Computed values

At the r2SCAN level, O vacancy near the amorphous Al2O3/amorphous In3GaZn2O8 interface (mixed Ga/In/Zn coordination (1/2/1), 3.9 Å inside a-In3GaZn2O8 from interface 1, E_F at the top of the a-In3GaZn2O8 valence band, μ set by molecular O2) (remark: one site in one model; not converged with the cell's size; not checked against measurements) shows a formation energy (charge 0) of 3.32 eV.

According to r2SCAN, the 11 O atoms (those within 4 Å of the defect) at interstitial H (charge -1; as H on metal; nearest metals Ga at 1.6 Å, In at 2.5 Å, In at 2.5 Å, Zn at 2.6 Å and Ga at 2.6 Å) in low-density a-InGaZnO4 model with ρ = 5.53 g·cm⁻³ (remark: not checked against measurements; a learned potential made the glass; usually not the lowest form at this charge; without the cell's charged background, about 0.2 eV higher per unit of positive charge) has a mean initial-state O 1s binding-energy shift (relative to the same atoms without the defect) of -0.27 eV.

At the RPBE-D3//r2SCAN+rVV10 level, pyrrole adsorbed on Si(100)-(2×1), with one H on each dimer atom (coverage 0.85 per nm², intact) (remark: not checked against measurements) shows an adsorption energy (negative if bound) of -0.28 eV.

At the B2GP-PLYP-D3(BJ)//ωB97X-D3(BJ) level, the gas-phase dissociative electron attachment e⁻ + NbO(OH)3 → Nb(OH)3⁻ + O (remark: not checked against measurements; spin-contaminated) shows a thermochemical threshold energy at 0 K of 7.76 eV.

At the transition-state theory on r2SCAN+rVV10 level, the reaction O-H* + CoCp(CO)2 → O-Co(CO)2* + CpH (CoCp(CO)2 = dicarbonyl(cyclopentadienyl)cobalt) on a-SiO2 (4.1 OH/nm²) (1.45 nm² periodic slab, gas held at 10 Pa) (remark: not checked against measurements; one patch of a glass that a learned potential made; other bonds change too; the slab has a lower form) shows a Arrhenius activation energy of desorption of the gaseous product (250 °C) of 0.48 eV, a log10 of the prefactor of desorption of the gaseous product in s⁻¹ (250 °C) of 16.1 and a log10 of the rate constant of desorption of the gaseous product in s⁻¹ (250 °C) of 11.5.

At the RPBE ΔSCF on r2SCAN+rVV10 geometries level, a C atom (bonded to O and Mo; one of 4 alike) of intact adsorbed Mo(CO)6 on structurally distorted (100)-oriented cubic TaN with a bare surface (areal coverage of 0.65 per square nanometer) (remark: not checked against measurements; the thin slab distorts; the surface is metastable, as it has a lower form; the slab is probably too thin, so it may be 0.4 eV off) shows a core-level C 1s binding-energy shift (relative to C bonded to O and Mo in gaseous hexacarbonylmolybdenum, after adding the adsorbate-free surface's work function) of -3.88 eV.

At the HSE06 level, interstitial H near the interface of amorphous Hf0.5Zr0.5O2 on amorphous SiO2 (0.1 Å into the amorphous Hf0.5Zr0.5O2 from interface 1, bonded to 1 O at charge +1, bonded to 1 Hf at charge -1, Fermi level at the VBM of amorphous Hf0.5Zr0.5O2, against H2 molecules) (remark: one site in one model; its depth differs with its charge; not checked against measurements) shows a formation energy (charge +1) of -3.06 eV.

According to r2SCAN, off-center N on Si's site in Mo5Si3 in I4/mcm (the 8h Si site) (remark: not checked against measurements) has a formation energy relative to that of N's most stable site (extreme Mo-rich limit, where a native defect costs no energy) of 0.00 eV, a formation energy relative to that of N's most stable site (extreme Si-rich limit, where a native defect costs no energy) of 1.66 eV and a formation energy relative to that of N's most stable site (chemical potentials midway between their two extremes) of 0.57 eV.

At the rev-vdW-DF2 level, an ordered monolayer of the alkyne C12H5F17 (R-C≡CH → RCC* + ½ H2, R = 1H,1H,2H,2H-perfluorodecyl) on pristine (110) facet of Mo (molecules packed at 3.58 per nm², 1 to a cell) (remark: this kind of calculation missed its lab check; such tilts were far too large) shows a tilt of the tails from the surface normal of 24 degrees.

At the rev-vdW-DF2//r2SCAN+rVV10 level, the etch step (*N)2(*NH)Si(OH) + HCl(g) → (*N)2(*NH)SiCl + H2O(g) (HCl replacing OH) on β-Si3N4(0001) with 6.0 OH and 6.0 NH per nm² (1.50 nm² cell) (remark: r2SCAN+rVV10 missed its lab check on barriers; a lower path may exist; the surface is metastable, as it has a lower form) shows an activation barrier (from the adsorbed state) of 1.75 eV, a transition-state energy (relative to the separated reactants) of 1.42 eV and a reverse barrier (from the adsorbed products) of 1.54 eV.

According to HSE06, K on Ge's site in diamond-cubic Ge in Fd-3m (with the pure elements as reservoirs) (remark: an unsure finite-size correction; not converged with the cell's size; not checked against measurements) has a formation energy with Fermi level in mid gap of 3.94 eV, a most stable charge with Fermi level in mid gap of -1 e, a formation energy with Fermi level at valence band top (charge -1) of 4.32 eV, a formation energy with Fermi level at valence band top (charge -2) of 4.86 eV and a formation energy with Fermi level at valence band top (charge -3) of 5.54 eV.

According to HSE06, a Si atom (bonded to 2 O at 1.65 to 1.68 Å and 2 Si at 2.42 to 2.61 Å; 2.5 Å from the defect's centre; 0.1 Å into the Si from the interface) at a Si vacancy (charge -1; spin moment 1 μB; 1.8 Å into the Si from the interface) in a stack of Si4O5N2 film on the Si(001) substrate (remark: one small model of the interface) has an intrinsic-atomic-orbital (IAO) charge of Si (ground state) of 0.99 e.

At the PBEsol on r2SCAN+rVV10 geometries level, an unsupported (001) nanosheet comprising 6 cationic layers of m-Hf0.5Zr0.5O2 (P21/c) (layered Hf/Zr ordering, 4 adsorbed H2O per face, 27 Å² surface cell) (remark: not checked against measurements; some molecules are loosely bound and turn easily; sensitive to the arrangement of H) shows a magnitude of the difference between its faces' vacuum levels of 1.45 eV.

At the PBE0-D3(BJ) level, gaseous B(NMe2)2(OiPr) shows a dipole moment of 1.05 D, a HOMO energy of -5.91 eV, a computed HOMO-LUMO gap of 5.68 eV, a zero-point energy of 709.1 kJ/mol, a standard entropy at 298 K of 490 J/(mol K) and a harmonic wavenumber of the strongest infrared band of 1567 cm-1.

According to LAK on r2SCAN geometries, an O vacancy holding two H (charge +1; as two H on metals; the missing O was bonded to 2 In and 2 Zn; nearest metals Zn at 1.8 Å, Zn at 2.4 Å, In at 2.5 Å, In at 2.6 Å and Zn at 2.7 Å) in amorphous InZnO_x (In/Zn = 1/3) (remark: not checked against measurements; a learned potential made the glass; the structure isn't a minimum in HSE06; this form is never the stable one in HSE06) has a standard deviation of the whole ESR pattern from In, Ga and H hyperfine splittings of 12.9 mT, a standard deviation of the whole ESR pattern from In, Ga and H hyperfine splittings (without the nucleus that adds most) of 9.2 mT and a participation ratio of the spin (as a share of a cell of about 150 atoms) of 0.083.

At the PBEsol level, a random distribution of Si on the Co sublattice of CoSi2 in Fm-3m, #225 (12.1 defects per 100 lattice sites, i.e. 36% of the Co sublattice) (remark: a cell changed shape, which a film might not allow) shows a root-mean-square displacement of the atoms from their lattice sites of 0.22 Å and a largest principal strain against the perfect crystal at equal volume (in any cell, uncertain by up to 2 points) of 5.3 %.

According to B2GP-PLYP-D3(BJ)//ωB97X-D3(BJ), dissociative ionization of gas-phase BH(NH3) by electron impact to give B(NH3)⁺ + H + 2e⁻ (remark: not checked against measurements; a ground state's spin is unsure) has a thermochemical threshold energy at 0 K of 9.46 eV.

According to harmonic transition-state theory on r2SCAN+rVV10//rev-vdW-DF2, the reaction Ru(cyclo[C(CHCH3)CHCHCHCH])(EtCp)* → Ru(EtCp)* + cyclo[C(CHCH3)CHCHCHCH]* on Al-terminated RuAl(100) (remark: the same calculation in rev-vdW-DF2 missed its lab check on barriers; a bond is so stretched that an adsorbate may be little more than its pieces) has a log10 of the forward rate constant in s⁻¹ (200 °C) of 10.4, a log10 of the forward rate constant in s⁻¹ (300 °C) of 10.8 and a log10 of the forward rate constant in s⁻¹ (400 °C) of 11.1.

According to RPBE + defect scattering theory, the O_i defect in Al2Y in Fd-3m, #227 (remark: not checked against measurements) has a residual resistivity in the dilute limit of 31.4 μΩ cm per at.%.

According to r2SCAN+rVV10, one HCl molecule in BPSG (Si28B6P4O75 model, Si:B:P = 14:3:2) (in the ring of 5 Si, 1 B, 1 P and 7 O atoms forming one cell's bottleneck, centered 2.17 Å from the closest atom of the undeformed glass, with a closest contact of 1.82 Å between H and O) (remark: not checked against measurements; the glass is a bond-switching model; for the intact gas, which may also react with the glass) has a barrier to permeation (highest point of the easiest path through the glass, relative to the free gas) of 0.94 eV, a barrier to diffusion (highest point of the easiest path through the glass, relative to the lowest site) of 1.47 eV and a zero-point correction to the barrier to permeation of 0.08 eV.

According to RPBE//rev-vdW-DF2, the (101) facet of NiSi in Pnma, #62 (outer planes as cut: Si/Ni/Ni/Ni2 at depths of 0.0/0.1/0.2/1.6 Å, axes: 5.2 × 3.4 × 5.6 Å) (remark: not checked against measurements) has a work function of 4.40 eV. As measured, NiSi (Pnma) has a work function of 4.82 eV.

At the RPBE on rescaled r2SCAN geometries level, a free-standing wire, 1.21 nm across and running along [100], of CoSi in P213, #198 (wire stoichiometry Co24Si24, 48 atoms in the 1D unit cell) (remark: not checked against measurements) shows an excess energy over the bulk crystal (0 K) of 0.436 eV/atom and an excess energy per nominal surface area (0 K) of 1.95 J/m².

According to PBEsol on HSE06 geometries, the V_N–O_N pair in 2H-AlN (charge -1, spin 1/2, about Cs symmetry, nucleus: Al with 4 N at 1.86 to 1.90 Å, 5.2 Å from the atom with the most spin, mean of 2 alike) has a net spin on the atom (in its Voronoi cell) of 0.010 electrons.

According to HSE06, selenium on the nitrogen site in freestanding monolayer h-BN has a most stable charge with Fermi level in mid gap of 1 e, a highest stable charge of 1 e and a lowest stable charge of -1 e.